Relaxed structures from a DFT study of EtSH adsorbed on a free monolayer of MoSe2

They can include metastable forms and reference structures, such as a clean host or a free molecule. Learned potentials proposed many of the starting structures, and made any amorphous part.

A slab (C2H6Mo16SSe32), relaxed in r2SCAN+rVV10 with the first atom held:
57
Lattice="13.2216 0 0 -6.6108 11.4502 0 0 0 24" pbc="T T F"
Se 1.653 0.954 5
Se 4.96 0.952 5.002
Se 8.264 0.952 5.002
Se 11.569 0.953 5.001
Se 0.002 3.815 5.002
Se 3.306 3.816 4.998
Se 6.614 3.814 5
Se 9.918 3.815 5.001
Se -1.65 6.677 5.002
Se 1.653 6.676 5.003
Se 4.959 6.679 4.999
Se 8.266 6.677 5.001
Se -3.302 9.539 5
Se 0.001 9.539 5.003
Se 3.305 9.539 5.002
Se 6.611 9.539 4.998
Mo -0.001 1.908 6.658
Mo 3.308 1.91 6.655
Mo 6.612 1.907 6.658
Mo 9.916 1.906 6.657
Mo -1.651 4.768 6.658
Mo 1.655 4.768 6.66
Mo 4.96 4.769 6.653
Mo 8.265 4.769 6.657
Mo -3.304 7.631 6.658
Mo 0.001 7.631 6.66
Mo 3.306 7.631 6.658
Mo 6.612 7.632 6.656
Mo -4.957 10.491 6.653
Mo -1.652 10.494 6.659
Mo 1.654 10.494 6.659
Mo 4.959 10.493 6.656
Se 1.655 0.949 8.304
Se 11.567 0.95 8.312
Se 4.958 0.954 8.315
Se 8.264 0.953 8.315
Se 0.002 3.816 8.317
Se 3.311 3.818 8.313
Se 6.611 3.816 8.313
Se 9.918 3.815 8.315
Se -1.652 6.676 8.315
Se 1.655 6.676 8.317
Se 4.96 6.676 8.313
Se 8.264 6.677 8.313
Se -3.306 9.54 8.314
Se 0.001 9.54 8.316
Se 3.307 9.539 8.314
Se 6.612 9.54 8.313
H -0.015 1.846 10.635
H 2.687 1.906 10.941
H -5.326 11.221 11.249
C 0.414 1.711 11.63
S 1.946 2.687 11.747
H 6.248 11.168 11.882
C 0.595 0.241 11.953
H -0.263 2.192 12.338
H 0.994 0.105 12.958

A slab (C2H6Mo16SSe32), relaxed in r2SCAN+rVV10 with the first atom held:
57
Lattice="13.2216 0 0 -6.6108 11.4502 0 0 0 24" pbc="T T F"
Se 1.653 0.954 5
Se 4.957 0.955 5.002
Se 8.262 0.955 5.001
Se 11.568 0.955 5.001
Se 0.002 3.817 4.995
Se 3.306 3.816 4.999
Se 6.609 3.817 5
Se 9.914 3.817 4.997
Se -1.653 6.683 4.998
Se 1.653 6.681 4.999
Se 4.957 6.68 5.001
Se 8.262 6.681 5
Se -3.305 9.543 5.001
Se 0 9.544 5.002
Se 3.304 9.543 5.001
Se 6.61 9.542 5
Mo -1.653 4.772 6.649
Mo 0.002 1.911 6.656
Mo 3.304 1.91 6.658
Mo 6.61 1.91 6.658
Mo 9.914 1.911 6.655
Mo 1.653 4.772 6.653
Mo 4.957 4.771 6.657
Mo 8.262 4.772 6.655
Mo -3.306 7.634 6.656
Mo 0 7.634 6.656
Mo 3.305 7.634 6.657
Mo 6.61 7.634 6.657
Mo -4.959 10.497 6.657
Mo -1.653 10.497 6.658
Mo 1.653 10.497 6.658
Mo 4.958 10.495 6.656
Se 1.652 0.955 8.315
Se 4.957 0.956 8.315
Se 8.263 0.956 8.315
Se 11.568 0.955 8.308
Se 0.001 3.821 8.307
Se 3.303 3.818 8.314
Se 6.61 3.819 8.314
Se 9.916 3.821 8.309
Se -1.653 6.677 8.311
Se 1.652 6.679 8.313
Se 4.957 6.679 8.313
Se 8.263 6.68 8.313
Se -3.306 9.542 8.313
Se 0 9.542 8.314
Se 3.305 9.542 8.314
Se 6.611 9.543 8.314
H -0.396 1.535 10.826
H -1.472 4.026 10.829
H 10.3 1.978 11.112
S 0.009 2.384 11.787
C -1.471 3.446 11.756
C 10.449 2.688 11.929
H 9.603 3.381 11.926
H -1.312 4.15 12.575
H 10.441 2.129 12.865

A slab (C2H6Mo16SSe32), relaxed in r2SCAN+rVV10 with the first atom held:
57
Lattice="13.2216 0 0 -6.6108 11.4502 0 0 0 24" pbc="T T F"
Se 1.653 0.954 5
Se 4.958 0.955 4.997
Se 8.263 0.954 4.999
Se 11.567 0.953 4.999
Se -0.002 3.817 4.997
Se 3.306 3.816 4.998
Se 6.61 3.817 4.999
Se 9.913 3.816 4.998
Se -1.654 6.68 4.998
Se 1.653 6.679 4.999
Se 4.958 6.679 5
Se 8.262 6.679 5
Se -3.307 9.541 4.998
Se 0.001 9.541 4.998
Se 3.305 9.541 5
Se 6.609 9.541 5
Mo -0.003 1.909 6.654
Mo 3.308 1.909 6.657
Mo 6.61 1.908 6.655
Mo 9.915 1.908 6.656
Mo -1.656 4.772 6.653
Mo 1.653 4.769 6.653
Mo 4.957 4.77 6.655
Mo 8.262 4.77 6.656
Mo -3.307 7.633 6.656
Mo -0.001 7.633 6.655
Mo 3.305 7.633 6.657
Mo 6.61 7.633 6.657
Mo -4.959 10.494 6.655
Mo -1.653 10.496 6.653
Mo 1.652 10.495 6.656
Mo 4.958 10.496 6.657
Se 1.652 0.954 8.307
Se 4.961 0.952 8.312
Se 8.262 0.954 8.312
Se 11.568 0.955 8.313
Se -0.005 3.818 8.308
Se 3.308 3.817 8.313
Se 6.609 3.816 8.313
Se 9.915 3.817 8.312
Se -1.654 6.679 8.311
Se 1.652 6.676 8.312
Se 4.957 6.678 8.313
Se 8.263 6.678 8.312
Se -3.305 9.543 8.312
Se -0.001 9.541 8.311
Se 3.304 9.541 8.313
Se 6.61 9.542 8.313
H 1.634 3.162 10.662
H 3.014 0.837 10.947
H 0.466 1.017 11.296
C 1.742 2.723 11.656
S 3.343 1.863 11.751
H -0.373 2.431 11.94
C 0.551 1.85 11.998
H 1.841 3.55 12.362
H 0.641 1.436 13.003

A slab (C2H6Mo16SSe32), relaxed in r2SCAN+rVV10 with the first atom held:
57
Lattice="13.2216 0 0 -6.6108 11.4502 0 0 0 24" pbc="T T F"
Se 1.653 0.954 5
Se 4.961 0.954 5
Se 8.265 0.956 5.003
Se 11.57 0.955 5.003
Se 0 3.816 5.002
Se 3.309 3.817 4.999
Se 6.611 3.818 5.005
Se 9.916 3.818 5.005
Se -1.655 6.678 5.001
Se 1.655 6.679 5
Se 4.959 6.679 5.003
Se 8.263 6.679 5.004
Se -3.305 9.542 5.002
Se 0.001 9.544 4.999
Se 3.307 9.543 5.002
Se 6.611 9.541 5.003
Mo 0.002 1.909 6.659
Mo 3.307 1.908 6.654
Mo 6.611 1.909 6.659
Mo 9.918 1.909 6.66
Mo -1.651 4.772 6.659
Mo 1.656 4.768 6.655
Mo 4.957 4.771 6.661
Mo 8.264 4.772 6.661
Mo -3.305 7.634 6.659
Mo -0.002 7.635 6.653
Mo 3.308 7.635 6.658
Mo 6.61 7.633 6.66
Mo -4.958 10.496 6.658
Mo -1.652 10.496 6.657
Mo 1.653 10.497 6.657
Mo 4.959 10.498 6.659
Se 1.655 0.955 8.314
Se 4.958 0.954 8.314
Se 8.264 0.954 8.315
Se 11.571 0.955 8.316
Se 0.003 3.818 8.316
Se 3.307 3.812 8.314
Se 6.61 3.817 8.318
Se 9.918 3.818 8.316
Se -1.651 6.681 8.315
Se 1.65 6.679 8.303
Se 4.958 6.679 8.32
Se 8.264 6.68 8.317
Se -3.304 9.543 8.314
Se 0 9.541 8.314
Se 3.305 9.545 8.313
Se 6.611 9.542 8.316
H 3.158 7.672 10.67
H 1.901 5.265 10.919
H 0.697 7.512 11.216
S 2.928 5.529 11.745
C 2.807 7.344 11.651
C 1.421 7.883 11.946
H 1.419 8.975 11.892
H 3.534 7.698 12.386
H 1.084 7.581 12.938
